Computed values

Within r²SCAN+rVV10, Ge$_{2}$AsSe$_{2}$ (R3m) is found to have an energy of formation of -0.14 eV per atom.
Within r2SCAN, WErB$_{4}$ (P6/mmm) is found to have an energy of formation of -0.54 eV per atom.
Cd$_{2}$Cs$_{2}$Te$_{3}$ (C2/c) was studied in r2SCAN, where its bulk modulus equals 20 GPa.
Within Boltzmann equation in PET-MAD, on a structure that the potential relaxed and DFT didn't, BeCu$_{2}$GeS$_{4}$ (I$\bar{4}$) (temperature: 300, grain: 20) is found to have a share of the lattice thermal conductivity that is tunnelling between modes at 300 K by the Boltzmann equation in a learned potential of 2.00 %, a share of the heat-carrying phonons' scattering that is by four-phonon collisions at 300 K by the Boltzmann equation in a learned potential of 11.0 %, a free path beyond which half of the heat is carried at 300 K by the Boltzmann equation in a learned potential of 129.5 nm, a lattice thermal conductivity along a at 300 K by the Boltzmann equation in a learned potential of 6.83 W/(m K), a lattice thermal conductivity along b at 300 K by the Boltzmann equation in a learned potential of 6.83 W/(m K) and a lattice thermal conductivity along c at 300 K by the Boltzmann equation in a learned potential of 6.93 W/(m K).
W$_{2}$SrO$_{7}$ (P2$_{1}$/c) was studied in r2SCAN, where its bulk modulus equals 76 GPa.
Within r2SCAN, Cd$_{4}$GeTeS$_{5}$ (Cc) is found to have a net moment of 0.00 μB per atom.
Within r2SCAN, Y$_{2}$W$_{3}$O$_{12}$ (yttrium tungstate) (P2$_{1}$/c) is found to have a density of 6.75 g/cm³, an energy above competing phases of 11 meV/atom and a cohesive energy of 6.75 eV/atom. Experiment gives Y2W3O12 (Pbcn) a density of 4.4 g/cm³.
LiZnGeTaN$_{4}$ (I$\bar{4}$) was studied in r2SCAN, where its shear modulus equals 68 GPa and its Young's modulus equals 175 GPa.
CaGeSI (P-3m1) was studied in r²SCAN+rVV10, where its bulk modulus equals 27 GPa.
MnS (P63/mmc) was studied in r2SCAN, where its net moment equals 0.00 μB per atom.
Ag2CrF6 (P321) was studied in r2SCAN, where its shear modulus equals 12 GPa and its Young's modulus equals 34 GPa.
Within r²SCAN+rVV10, B$_{3}$ON$_{2}$H (Cm) is found to have a shear modulus of 31 GPa and a Young's modulus of 77 GPa.
HfSc$_{3}$N$_{4}$ (Pm$\bar{3}$m) was studied in r²SCAN, harmonic, where its lowest optical phonon at Γ (negative if imaginary) by r2SCAN equals 198 cm⁻¹, its highest phonon at Γ without the LO shift by r2SCAN equals 547 cm⁻¹, its lowest phonon among the waves that double the cell (negative if imaginary) by r2SCAN equals 128 cm⁻¹, its most imaginary phonon (negative, or 0 if there is none) by r2SCAN equals 0 cm⁻¹, its top of the phonon spectrum by r2SCAN equals 653 cm⁻¹ and its mean phonon frequency by r2SCAN equals 377 cm⁻¹.
Within full matrix elements in PBEsol, on HSE06's bands, ZnBe3Se4 (Pmm2) (carriers: holes) is found to have a hole mobility from full matrix elements of 130 cm²/(V s).
Within HSE06, KTl3Te2SeS (P21) is found to have a calculated band gap of 1.26 eV.
The (100) surface of LaFeC2 (Amm2) was studied in r2SCAN, where its surface energy equals 1.54 J/m².